First-principles data

We ran a calculation of effective masses (r2SCAN on HSE06's structure, without spin-orbit coupling) on orthorhombic BaLa<sub>2</sub>MgO<sub>5</sub> (barium lanthanum magnesium oxide) (Immm, no. 71) and found that its minimum eigenvalue of the hole effective-mass tensor is 2.78 mₑ, its hole effective mass in the heaviest direction is 3.68 mₑ, its splitting between the top two valence bands at the VBM is 0.46 eV, its minimum interband spacing to the next-higher band over near-edge electron states is 1.83 eV, its minimum VB1–VB2 splitting over states near the VBM is 0.17 eV and its absolute CBM offset between spin channels is 0.00 eV. We ran a calculation of effective masses (r2SCAN on HSE06's structure, without spin-orbit coupling) on trigonal MgZn<sub>3</sub>O<sub>4</sub> (magnesium zinc oxide) (P3m1, no. 156) and found that its minimum eigenvalue of the hole effective-mass tensor is 1.42 mₑ, its splitting between the top two valence bands at the VBM is 0.00 eV, its minimum interband spacing to the next-higher band over near-edge electron states is 2.10 eV and its minimum VB1–VB2 splitting over states near the VBM is 0.00 eV.